When a Si atom (in SiH2; bonded to 2 H, and to 2 O of the surface) of the adsorbed product of the step O-H* + O-SiH2I* → (O)2SiH2* + HI (earlier: SiH2I2 binds at O-H and loses I as HI) on amorphous SiO₂ surface at a coverage of 4.1 OH per nm² (adsorption density 0.69 nm⁻²) is calculated with r2SCAN+rVV10 (remark: one small patch, and a learned potential made the glass; the surface is metastable, as it has a lower form; the product may have lower forms), the bond length d(Si-H) is 1.47 Å, the minimum adsorbate–substrate bond length d(Si–O) is 1.63 Å, the maximum bond length r_max(Si–O_surf) is 1.65 Å and the perpendicular height above the outermost heavy atom of the adsorbate-free substrate is 0.2 Å.

When an O atom (bonded to 2 In and 1 Ga at 1.91 to 2.15 Å) in amorphous In-Ga-Zn oxide (In:Ga:Zn = 2:1:1) (defect-free, quenched sample 4) is calculated with r2SCAN with semicore states (remark: such values missed their lab check; a learned potential made the glass), the ¹⁷O QCC (C_Q) is 5.89 MHz.

When an isolated pair of neutral Al and I atoms (lowest electronic state found, head-on collision, by centre-of-mass energy) is calculated with scalar-relativistic r2SCAN (remark: not checked against measurements), the classical turning point at 1 eV is 1.867 Å, the classical turning point at 3 eV is 1.790 Å, the classical turning point at 10 eV is 1.619 Å, the classical turning point at 30 eV is 1.374 Å, the classical turning point at 100 eV is 1.051 Å and the classical turning point at 300 eV is 0.795 Å.

When NbPd2 in Immm is calculated with DFT-PBEsol (remark: not checked against measurements), the ballistic conductance per unit area across the (001) plane is 0.601 ×10¹⁵ S/m², the ballistic conductance per unit area across the (100) plane is 1.11 ×10¹⁵ S/m², the ballistic conductance per unit area across the (010) plane is 0.957 ×10¹⁵ S/m², the ballistic conductance per unit area across the (110) plane is 1.08 ×10¹⁵ S/m², the ballistic conductance per unit area across the (101) plane is 1.08 ×10¹⁵ S/m² and the ballistic conductance per unit area across the (011) plane is 0.901 ×10¹⁵ S/m².

When O on N's site in a stack of amorphous Al2O3 between TiN(001) electrodes with 5.2 more O per nm² (in the electrode's outer plane at interface 1, at a site bonded to 5 Ti, 8.6×10¹³ per cm²) is calculated with DFT-r2SCAN (remark: one site in one model; not checked against measurements), the formation energy with the electron reservoir at the electrode Fermi level and O₂ and N₂ molecules as the atomic reservoirs is -2.44 eV.

We ran PBEsol ΔSCF on r2SCAN+rVV10 geometries on a surface As atom (bonded to 3 Ga, and to Mo of the adsorbate; 0.3 Å below the adsorbate-free surface's top heavy atom) beside the adsorbed product of the step MoO2Cl2 → MoO2Cl* + Cl* on clean (110) surface of GaAs (adsorption density 0.74 nm⁻²) (remark: its lab check passed, but had no case like this; its calibration, in a metal, may not carry over; the product may have lower forms) and found that its binding energy Eb of the arsenic 3d5/2 level with respect to the vacuum level of the surface without adsorbates (calibrated to one measured line) is 46.21 eV.

When the gas-phase reaction Ru(chd)(CO)2 + HOSiH2OSiH2OH → RuH(OSiH2OSiH2OH)(chd)(CO)2 (second reactant: a molecular model of a pair of neighbouring silanols; surface modeled: silica; chd: 1,3-cyclohexadiene) is calculated with ωB97X-D3(BJ) (remark: the new group bends back onto the metal, which a surface may not allow), the r(H···O) in the product (cleaved bond) is 2.63 Å, the MBO of the broken H–O bond in the product is 0.00, the Ru-H distance in the product (new bond) is 1.56 Å, the Mayer bond order of the new Ru-H bond in the product is 0.90, the Ru-O distance in the product (new bond) is 2.05 Å and the Mayer bond order of the new Ru-O bond in the product is 0.46.

When the reaction Hf(OtBu)4 → C16H35HfO4* + H* (by C-H scission; Hf(OtBu)4 = tetrakis(tert-butoxo)hafnium) at a full inhibitor layer of aniline (bound by aniline → C6H6N* + ½ H2; 5.4 per nm²) on bare Cu(111) surface (10 Pa gas pressure, 1.48 nm² cell) is calculated with transition-state theory on r2SCAN+rVV10 (remark: not checked against measurements; a surface atom is drawn up, over an unknown barrier; from a constrained structure, not a true saddle; the final products' energy is unknown; with estimated vibrations), the log₁₀ of the net reaction rate per surface site (s⁻¹) at 150 °C, side reactions ignored is -38.9, the log₁₀ of the net reaction rate per surface site (s⁻¹) at 250 °C, side reactions ignored is -32.5 and the log₁₀ of the net reaction rate per surface site (s⁻¹) at 350 °C, side reactions ignored is -28.2.

When gaseous Sn(OH)(dmap) (name: (1-dimethylamino-2-propoxo)(hydroxo)tin) is calculated with PBE0-D3(BJ)//ωB97X-D3(BJ) (remark: not checked against measurements; the ion is at best metastable; a dipole-bound anion wouldn't show in this basis), the adiabatic electron affinity (AEA) for forming the rearranged anion is 0.06 eV.

We ran PBE0-D3(BJ) on r2SCAN+rVV10 geometries on the reaction Si-C + NH3 → Si-NH2 + H-C of one molecule with one Si-C bond in amorphous organosilicate dielectric (SiCOH) with a CH₂ bridge fraction of 0.25 (model composition Si₃₂C₁₆O₄₈H₃₂) (a single 1.88 Å bond, picked for its low TS energy, between the attacked Si (bound to 1 O, 3 C) and the leaving C (bound to 2 H, 2 Si, angles to the bond 103°, 112°, 120°)) (remark: the same calculation in r2SCAN+rVV10 missed its lab check on reaction energies; the glass is a bond-switching model) and found that its product-state energy with the free molecule plus empty glass as the zero of energy (negative = more stable) is -0.38 eV.

We ran LAK on r2SCAN geometries on a Ga atom (with a share of the trapped electrons; neighbours O at 1.94, 1.96, 1.96 and 1.98 Å; nearest metal Ga at 2.58 Å; 1.76 Å from the defect) at an O vacancy (charge 0; the missing O was bonded to 2 Ga and 1 Zn; nearest metals Ga at 1.6 Å, Ga at 1.8 Å, Zn at 2.5 Å, Ga at 3.0 Å and Ga at 3.3 Å) in amorphous oxide of Ga and Zn in the atomic ratio 5:1 (remark: such values missed their lab check; a learned potential made the glass) and found that its ⁷¹Ga quadrupolar coupling constant C_Q is 20.2 MHz and its quadrupole asymmetry parameter η is 0.44.

We ran r2SCAN+rVV10 on MoO2Cl2 adsorbed on a full inhibitor layer of butyltrihydroxysilane (bound by Si(nBu)(OH)3 → SiC4H11O3* + ½ H2; 5.6 per nm²), less one molecule per cell, on bare TiN(100) slab (lateral cell area: 1.78 nm²) (remark: not checked against measurements; includes a rearrangement of the surface; it binds more strongly between the inhibitors) and found that its non-dissociative adsorption energy (negative if bound) is -1.18 eV.

We ran PBE0-D3(BJ)//ωB97X-D3(BJ) on the gas-phase dissociative ionization e⁻ + GaMe(NH3) → GaMe + NH3⁺ + 2 e⁻ (remark: not checked against measurements) and found that its thermodynamic threshold energy at 0 K is 10.35 eV.

We ran RPBE + dilute-defect thermodynamics on a Si-on-Ta antisite defect (SiTa) in Ta₂Si in I4/mcm, No. 140 (remark: not checked against measurements) and found that its effective defect formation energy in the stoichiometric compound at low temperature is 2.42 eV.

We ran binary-encounter-Bethe (BEB) theory on Hartree-Fock orbitals with an ωB97M-V threshold on gaseous RuCp (name: (cyclopentadienyl)ruthenium) (remark: not checked against measurements; Hartree-Fock's electronic state may differ from DFT's) and found that its 8 eV total electron ionisation (EI) cross-section is 0.465 Å², its 10 eV total electron ionisation (EI) cross-section is 1.31 Å², its 12 eV total electron ionisation (EI) cross-section is 2.67 Å², its 15 eV total electron ionisation (EI) cross-section is 4.72 Å², its 20 eV total electron ionisation (EI) cross-section is 8.29 Å² and its 30 eV total electron ionisation (EI) cross-section is 13.2 Å².

When gaseous Si(CH2SiMe3)Cl3 is calculated with PBE0-D3(BJ), the permanent electric dipole moment is 2.62 D, the ε_HOMO is -8.54 eV, the calculated ΔE_HOMO-LUMO is 8.11 eV, the E_ZPE is 378.6 kJ/mol, the molar entropy under standard conditions of pressure, 298 K is 504 J/(mol K) and the harmonic IR peak position of the most intense band is 859 cm⁻¹.

When the neutral complex [Hf(NO₂)(OH)₃(H₂O)₂] in water (distorted octahedral, singlet, ligand bound by 1 O; ligand, in any protonation state: nitrite) is calculated with ωB97M-V/SMD//B3LYP-D4 with no outer waters, the Hf–O(ligand) Wiberg bond index is 0.38, the smallest WBI between Hf and coordinated OH⁻ is 0.86, the max. WBI(Hf–OH) is 0.88, the min. Hf–O(aqua) Wiberg bond order (WBO) is 0.30 and the highest Wiberg bond index (WBI) between Hf and a coordinated water molecule is 0.34.

When an isolated W adatom on Ta(110) whose top layer contains Si at a fraction of 1/4 is calculated with r2SCAN+rVV10 (remark: the adatom is metastable, as it's lower once it enters or rearranges the surface; the added element's arrangement is assumed), the energy change on exchange with a surface atom is -1.084 eV.

We ran r2SCAN+rVV10 on HCOOH adsorbed on a-Al₂O₃ with a surface OH coverage of 7.2 per nm² (lateral cell area: 1.11 nm²) (remark: not checked against measurements; includes a surface proton's move; one patch of a glass that a learned potential made; the slab has a lower form) and found that its non-dissociative adsorption energy (negative if bound) is -1.32 eV.

When a Ga atom (with a share of the trapped electrons; neighbours O at 1.88, 1.89 and 1.95 Å; nearest metal Ga at 2.57 Å; 1.76 Å from the defect) at an O vacancy (charge 0; the missing O was bonded to 2 Ga and 1 Zn; nearest metals Ga at 1.5 Å, Ga at 1.8 Å, Zn at 2.7 Å, Ga at 3.4 Å and Zn at 3.5 Å) in a-In–Ga–Zn–O with cation ratio In:Ga:Zn = 1:3:2 is calculated with DFT-r2SCAN (remark: not checked against measurements; a learned potential made the glass; with the core hole its sign may differ), the initial-state Ga 1s core-level shift (CLS) from the mean Ga binding energy in the defect-free film is 0.05 eV and the Ga 1s binding energy shift in the initial-state approximation, relative to the same atom without the defect is 0.43 eV.

When gaseous SnH2Ph (name: dihydrido(phenyl)tin) is calculated with ωB97X-D3(BJ), the zero-point energy is 2.822 eV.

When Er on C's site in 3C-SiC in F-43m (charge +3, Er relaxed off the site, like an interstitial beside a vacancy, no free-carrier scattering, 1e20 defects/cm³) is calculated with r2SCAN + T-matrix and Boltzmann transport (remark: this method missed its lab check on dopants that give free carriers; the defect's scattering is probably a little low; may not be converged in the phonon mesh), the LTC at 300 K with the defect modelled solely by changes in interatomic force constants is 196 W m⁻¹ K⁻¹.

We ran r2SCAN+rVV10//rev-vdW-DF2 on the reaction CH3CHC* → CH2CHC* + H* on Rh(111) (remark: the same calculation in rev-vdW-DF2 missed its lab check; the slab's lower magnetic state isn't used) and found that its transition-state energy relative to the adsorbed reactant is 0.68 eV.

When the reaction SiH3N(CH3)2* → SiH2N(CH3)2* + H* on Si-terminated C49-TiSi2(021) (axes a < c < b) is calculated with rev-vdW-DF2 (remark: this method missed its lab check; the surface itself rearranges), the transition-state energy relative to the adsorbed reactant is 0.08 eV and the ETS − E(gas-phase reactant) is -1.21 eV.

When a C interstitial (Cᵢ) in beta-Si₃N₄ (charge +2, Cs symmetry, local vibrational mode: the highest of 2, an asymmetric N-C-N stretch) is calculated with HSE06 at r2SCAN's lattice (remark: the structure may be metastable in r2SCAN), the harmonic vibrational frequency is 1320 cm⁻¹.

We ran CCSD(T)//ωB97X-D3(BJ) on the gas-phase reaction SnCl₄ + HI → SnCl₃I + HCl (remark: the same calculation in ωB97M-V missed its lab check on activation energies; its basis overbinds saddles with such heavy atoms, so the barrier is probably too low) and found that its enthalpy of the singlet transition state relative to the separated reactants at 298 K is 76.0 kJ/mol.

We ran r2SCAN on r2SCAN+rVV10 geometries on a free-standing (101) film of 8 cation layers cut from polar orthorhombic (Pca21) HfO2 (polar axis c, with 1 × (NH2⁻ added on the positive face and H⁺ added on the negative face) per 36 Å² cell) (remark: not checked against measurements) and found that its surface energy σ (mean of both faces, relative to the crystal and free NH3 at 0 K) is 1.49 J/m^2, its E_form from bulk monoclinic P21/c and free molecular NH₃ at 0 K is 485.2 meV per cation, its E_rel of the parent crystal (reference: bulk monoclinic P21/c) is 61.7 meV per cation and its total-energy change per pair of compensating surface charges, relative to the bare film, with NH₃ consumed (negative if favored) is -2.756 eV.

When the gas-phase dissociative ionization e⁻ + MoMeF5 → MoMeF4 + F⁺ + 2 e⁻ is calculated with ωB97M-V//ωB97X-D3(BJ) (remark: not checked against measurements), the thermodynamic threshold energy at 0 K is 20.53 eV.

When Hf substituting for one Si atom 4.2 Å beneath the Ru/Si-terminated (110) surface of CsCl-type RuSi is calculated with RPBE on rescaled rev-vdW-DF2 geometries (remark: the same calculation in rev-vdW-DF2 missed its lab check on pure metals), the substitution energy of Hf for Si relative to bulk Hf and bulk Si is -0.28 eV.

When the gas-phase reaction SiH2Br2 → SiBr2 + H2 is calculated with transition-state theory on ωB97M-V//PBE0-D3(BJ) (remark: not checked against measurements), the log10[k∞(200 °C)/s⁻¹] is -18.7, the log10[k∞(300 °C)/s⁻¹] is -13.0 and the log10[k∞(400 °C)/s⁻¹] is -9.0.

We ran HISS on interstitial H in wurtzite GaN in P63mc (net spin 1 μB at charge 0 and 0 μB at charge -1) (remark: one charge is never the lowest (negative U); this method missed its lab check) and found that its (0/−) CTL above the VBM is 2.40 eV and its (0/−) CTL below the CBM is 1.66 eV.

We ran HSE06-D3//r2SCAN+rVV10 on trisilylamine adsorbed on bare MgO(100) (adsorbed as the whole molecule, 0.71 per square nanometre) (remark: not checked against measurements; at best metastable, as a reacted form is lower in r2SCAN+rVV10) and found that its ΔE_ads (negative means binding) is -1.79 eV.